crystal  symmetry  functional  result
tetragonal In4Pd5Mg  P4/mmm  r²SCAN  nearest neighbours (Mg–Pd) 2.78 Å; nearest neighbours (Pd–In) 2.80 Å
tetragonal Al2PdNi2  P4/mbm  r²SCAN  nearest neighbours (Ni–Al) 2.38 Å; nearest neighbours (Pd–Pd) 2.68 Å
K2UOSe3  Immm  r2SCAN+rVV10  nearest neighbours (U–O) 2.07 Å; nearest neighbours (U–Se) 2.63 Å; nearest neighbours (K–Se) 3.29 Å
Ba2Au5Ge  Imm2  r²SCAN  nearest neighbours (Au–Ge) 2.57 Å; nearest neighbours (Ba–Au) 3.39 Å
Ca2Rh2Ge  C2/c  r²SCAN  nearest neighbours (Rh–Ge) 2.46 Å; nearest neighbours (Ca–Rh) 2.98 Å
monoclinic Na3FeBO7P  P21/m  r2SCAN+U  nearest neighbours (B–O) 1.34 Å; nearest neighbours (P–O) 1.53 Å; nearest neighbours (Fe–O) 1.97 Å; nearest neighbours (Na–O) 2.22 Å
hexagonal BFN  P63/mmc  r2SCAN+U  nearest neighbours (Nb–O) 1.95 Å; nearest neighbours (Fe–O) 2.01 Å; nearest neighbours (Ba–O) 2.74 Å
cubic InAgRb2F6  Fm-3m  r²SCAN  nearest neighbours (In–F) 2.07 Å; nearest neighbours (Ag–F) 2.39 Å; nearest neighbours (Rb–F) 3.16 Å
tetragonal SnSrF4  P4/mmm  r²SCAN  nearest neighbours (Sr–F) 2.51 Å; nearest neighbours (Sn–F) 2.52 Å
K3Sc2SbTe6  C2/m  r2SCAN+rVV10  nearest neighbours (Sc–Te) 2.96 Å; nearest neighbours (Sb–Te) 3.05 Å; nearest neighbours (K–Te) 3.43 Å
hexagonal Cu3Ni  P63/mmc  r²SCAN  nearest neighbours (Cu–Cu) 2.49 Å; nearest neighbours (Ni–Cu) 2.50 Å
monoclinic Nb2TaS6  C2/m  r2SCAN+rVV10  nearest neighbours (Nb–S) 2.44 Å; nearest neighbours (Ta–S) 2.45 Å